Computed values

1. hexagonal GaYO3 in P6_3cm, Ge dopant on a Ga site, on 1 of 6 sublattice sites: r²SCAN+D3(BJ) calculated largest gap near E_F 3.267 eV, calculated occupied-unoccupied gap 0.000 eV
2. SnLi2I4 in P-1, Bi dopant on a Sn site, on 1 of 5 sublattice sites: rev-vdW-DF2 (remark: doubtful: the cells may differ in a second way, such as a distortion that only some of them made, so their differences needn't come from the stated change) calculated largest gap near E_F 1.197 eV, calculated occupied-unoccupied gap 0.509 eV